HgCd2SnS4 (Cmmm) by SCAN -> density of states within about 0.2 eV of the Fermi level 0.217 states/eV per atom